Calculated properties

With DFT (LDA), we obtain for AlInC<sub>3</sub>N<sub>6</sub> (space group No. 161) a reciprocal of the direction-averaged inverse hole effective mass of 1.656 mₑ.